crystal & system & functional & remark & result \\
\hline
non-crystalline SiO$_2$ with 4.1 surface OH groups per square nanometer & reaction O-[C6H12BO2]* + MoCl5 → O-MoCl4* + [C6H12BO2]Cl at a full inhibitor layer of pinacolborane (bound by HBpin + H* → BC6H12O2* + H2; 2.8 per nm²), less one molecule per cell,, at a gas pressure of 10 Pa, in a 1.45 nm² simulation cell & transition-state theory on r²SCAN+rVV10 & not checked against measurements; one patch of a glass that a learned potential made; the slab has a lower form; with estimated vibrations & log10 of the attempt frequency for reaction from the adsorbed state in s⁻¹ at 400 °C 12.1; common logarithm of the forward reaction rate coefficient (per second, from the adsorbed state) at 400 °C -1.4 \\
clean Ru(0001) surface & reaction [C6H17N2Si]* + Hf(MeCp)2Me(OMe) → Me* + [C6H17N2Si]Hf(MeCp)2(OMe)* (Hf(MeCp)2Me(OMe) = methoxo(methyl)bis(methylcyclopentadienyl)hafnium) at a full inhibitor layer of bis(dimethylamino)dimethylsilane (bound by SiMe2(NMe2)2 → SiC6H17N2* + ½ H2; 1.9 per nm²), at a gas pressure of 10 Pa, in a 1.57 nm² simulation cell & transition-state theory on r²SCAN+rVV10 & not checked against measurements; an unconfirmed saddle; with estimated vibrations & log10 of the attempt frequency for reaction from the adsorbed state in s⁻¹ at 250 °C 10.5; common logarithm of the forward reaction rate coefficient (per second, from the adsorbed state) at 250 °C -6.6 \\
clean Cu(111) surface & reaction Ru(EtCp)2 → Ru(EtCp)* + EtCp* (Ru(EtCp)2 = bis(ethylcyclopentadienyl)ruthenium) at a full inhibitor layer of pyrrole (bound by pyrrole → C4H4N* + ½ H2; 4.0 per nm²), at a gas pressure of 10 Pa, in a 1.48 nm² simulation cell & transition-state theory on r²SCAN+rVV10 & not checked against measurements; from a constrained structure, not a true saddle; the inhibitors move aside, over an unknown barrier; with estimated vibrations & log10 of the attempt frequency for reaction from the adsorbed state in s⁻¹ at 250 °C 13.9; common logarithm of the forward reaction rate coefficient (per second, from the adsorbed state) at 250 °C -27.1 \\
amorphous WO3 with 4.1 OH per nm² (a model of tungsten's native oxide) & reaction MoO2Br2 → MoO2Br* + Br*, 1.46 nm² cell, gas at 10 Pa & transition-state theory on r²SCAN+rVV10 & this method missed its lab check on sticking probabilities; a lower path may exist; a structure isn't fully relaxed; one patch of a glass that a learned potential made; the saddle may be that of another motion; with estimated vibrations & log10 of the attempt frequency for reaction from the adsorbed state in s⁻¹ at 250 °C 12.1; common logarithm of the forward reaction rate coefficient (per second, from the adsorbed state) at 250 °C 9.2 \\
bare Co(0001) & reaction Ru(tmm)(CO)3 → Ru(tmm)(CO)2* + CO* (Ru(tmm)(CO)3 = tricarbonyl(trimethylenemethane)ruthenium) at a full inhibitor layer of ethanol (bound by EtOH → C2H5O* + ½ H2; 5.4 per nm²), 1.47 nm² cell, gas at 10 Pa & transition-state theory on r²SCAN+rVV10 & not checked against measurements; from a constrained structure, not a true saddle; the inhibitors move aside, over an unknown barrier; the top may be a constrained point on the way into the layer; with estimated vibrations & log10 of the attempt frequency for reaction from the adsorbed state in s⁻¹ at 250 °C 12.6; common logarithm of the forward reaction rate coefficient (per second, from the adsorbed state) at 250 °C -1.0 \\
Cu$_2$O(100) with bridging OH at an areal density of 5.6/nm², standing in for copper's native oxide & reaction O-H* + Hf(MeCp)2Me(OMe) → O-Hf(MeCp)2(OMe)* + CH4 (Hf(MeCp)2Me(OMe) = methoxo(methyl)bis(methylcyclopentadienyl)hafnium), at a gas pressure of 10 Pa, in a 1.43 nm² simulation cell & transition-state theory on r²SCAN+rVV10 & this method missed its lab check on sticking probabilities; with estimated vibrations & log10 of the attempt frequency for reaction from the adsorbed state in s⁻¹ at 250 °C 12.1; common logarithm of the forward reaction rate coefficient (per second, from the adsorbed state) at 250 °C 4.8 \\
amorphous Si$_3$N$_4$ with 4.3 NH$_2$ and 4.3 NH per 100 Å² of surface & reaction [C6H4N3]* + Ru(EtCp)2 → EtCp* + [C6H4N3]Ru(EtCp) (Ru(EtCp)2 = bis(ethylcyclopentadienyl)ruthenium) at a full inhibitor layer of benzotriazole (bound by benzotriazole + NH2* → C6H4N3* + NH3; 3.4 per nm²), at a gas pressure of 10 Pa, in a 1.16 nm² simulation cell & transition-state theory on r²SCAN+rVV10 & not checked against measurements; from a constrained structure, not a true saddle; its edge-sharing tetrahedra may be unusually reactive; one patch of a glass that a learned potential made; the slab has a lower form; with estimated vibrations & log10 of the attempt frequency for reaction from the adsorbed state in s⁻¹ at 250 °C 12.9; common logarithm of the forward reaction rate coefficient (per second, from the adsorbed state) at 250 °C -69.8 \\
non-crystalline Al$_2$O$_3$ with 7.2 surface OH groups per square nanometer & reaction O-[C3H9Si]* + Hf(NMe2)4 → O-Hf(NMe2)3* + [C3H9Si]NMe2 (Hf(NMe2)4 = tetrakis(dimethylamido)hafnium) at a full inhibitor layer of (dimethylamino)trimethylsilane (bound by SiMe3(NMe2) + H* → SiC3H9* + C2H7N; 2.7 per nm²), less one molecule per cell,, at a gas pressure of 10 Pa, in a 1.11 nm² simulation cell & transition-state theory on r²SCAN+rVV10 & not checked against measurements; one patch of a glass that a learned potential made; the slab has a lower form; with estimated vibrations & log10 of the attempt frequency for reaction from the adsorbed state in s⁻¹ at 250 °C 8.6; common logarithm of the forward reaction rate coefficient (per second, from the adsorbed state) at 250 °C -2.4 \\
non-crystalline HfO$_2$ with 6.7 surface OH groups per square nanometer & reaction SiMe3(NHSiMe3) → SiMe3* + NHSiMe3* (SiMe3(NHSiMe3) = hexamethyldisilazane), at a gas pressure of 10 Pa, in a 1.19 nm² simulation cell & transition-state theory on r²SCAN+rVV10 & this method missed its lab check on sticking probabilities; one patch of a glass that a learned potential made; with estimated vibrations & log10 of the attempt frequency for reaction from the adsorbed state in s⁻¹ at 250 °C 11.5; common logarithm of the forward reaction rate coefficient (per second, from the adsorbed state) at 250 °C -0.5 \\
bare Mo(110) & reaction HfCp(NMe2)3 → Hf(C5H5)(NMe2)2* + NMe2* (HfCp(NMe2)3 = (cyclopentadienyl)tris(dimethylamido)hafnium), 1.12 nm² cell, gas at 10 Pa & transition-state theory on r²SCAN+rVV10 & this method missed its lab check on sticking probabilities; crowded by its periodic images; with estimated vibrations & log10 of the attempt frequency for reaction from the adsorbed state in s⁻¹ at 250 °C 12.9; common logarithm of the forward reaction rate coefficient (per second, from the adsorbed state) at 250 °C 8.2 \\
clean W(110) surface & reaction Hf(OiPr)4 → C12H27HfO4* + H* (by C-H scission; Hf(OiPr)4 = tetraisopropoxohafnium) at a full inhibitor layer of aniline (bound by aniline → C6H6N* + ½ H2; 2.0 per nm²), at a gas pressure of 10 Pa, in a 1.48 nm² simulation cell & transition-state theory on r²SCAN+rVV10 & not checked against measurements; with estimated vibrations & log10 of the attempt frequency for reaction from the adsorbed state in s⁻¹ at 250 °C 13.1; common logarithm of the forward reaction rate coefficient (per second, from the adsorbed state) at 250 °C -0.7 \\
non-crystalline Ta$_2$O$_5$ with 4.7 surface OH groups per square nanometer & reaction O-H* + Ru(tmm)(CO)3 → O-Ru(CO)3(tmm·H)* (Ru(tmm)(CO)3 = tricarbonyl(trimethylenemethane)ruthenium) at a full inhibitor layer of (dimethylamino)trimethylsilane (bound by SiMe3(NMe2) + H* → SiC3H9* + C2H7N; 3.9 per nm²), at a gas pressure of 10 Pa, in a 1.27 nm² simulation cell & transition-state theory on r²SCAN+rVV10 & not checked against measurements; a structure isn't fully relaxed; from a constrained structure, not a true saddle; one patch of a glass that a learned potential made; the slab has a lower form; with estimated vibrations & log10 of the attempt frequency for reaction from the adsorbed state in s⁻¹ at 250 °C 12.9; common logarithm of the forward reaction rate coefficient (per second, from the adsorbed state) at 250 °C -45.6 \\
TiN(111) with θ(O) = 1 at the next N sites and θ(H) = 1/3 on top of the O & reaction O-H* + MoOCl4 → O-MoCl4(OH)*, at a gas pressure of 10 Pa, in a 0.93 nm² simulation cell & transition-state theory on r²SCAN+rVV10 & this method missed its lab check on sticking probabilities; includes a rearrangement of the surface & log10 of the attempt frequency for reaction from the adsorbed state in s⁻¹ at 250 °C 13.1; common logarithm of the forward reaction rate coefficient (per second, from the adsorbed state) at 250 °C 11.0 \\
amorphous MoO$_3$ with 4.1 OH/nm² (model of the native oxide on Mo) & reaction Ru(dmpd)2 → Ru(dmpd)* + dmpd* (Ru(dmpd)2 = bis(2,4-dimethylpentadienyl)ruthenium), at a gas pressure of 10 Pa, in a 1.46 nm² simulation cell & transition-state theory on r²SCAN+rVV10 & this method missed its lab check on sticking probabilities; a structure isn't fully relaxed; from a constrained structure, not a true saddle; includes a surface proton's move; its electronic state is in doubt; one patch of a glass that a learned potential made; with estimated vibrations & log10 of the attempt frequency for reaction from the adsorbed state in s⁻¹ at 250 °C 12.6; common logarithm of the forward reaction rate coefficient (per second, from the adsorbed state) at 250 °C -11.8 \\